amorphous In-Ga-Zn oxide (In:Ga:Zn = 4:2:3), O atom (neighbours Zn at 1.95 Å (which has 4 O), Zn at 2.04 Å (4 O), In at 2.13 Å (6 O), In at 2.32 Å (6 O)), defect-free, quenched sample 5 | LAK ΔSCF on r2SCAN geometries (remark: not checked against measurements; a learned potential made the glass) | oxygen 1s core-level binding energy minus its mean value in the film without defects -0.25 eV
GaAs(110) clean surface, reaction SiH4(g) → SiH3* + H* (dissociative adsorption; SiH3 goes to the As atom and H to the Ga atom) at two top atoms that surface each other across a trough (bare Ga and bare As), surface supercell of 1.35 nm² | transition-state theory on ωB97M-V//r2SCAN+rVV10 (remark: r2SCAN+rVV10 missed its lab check on barriers) | base-10 logarithm of the per-site rate (s⁻¹, per free site) of barrier crossing from the gas at 1 Torr and 400 °C -0.5 | base-10 logarithm of the per-site rate (s⁻¹, per free site) of barrier crossing from the gas at 1 Torr and 550 °C 0.0 | base-10 logarithm of the per-site rate (s⁻¹, per free site) of barrier crossing from the gas at 1 Torr and 700 °C 0.3 | log10 of the surface reaction rate constant in s⁻¹, starting from the adsorbed state, at 400 °C 6.2 | log10 of the surface reaction rate constant in s⁻¹, starting from the adsorbed state, at 550 °C 7.1 | log10 of the surface reaction rate constant in s⁻¹, starting from the adsorbed state, at 700 °C 7.7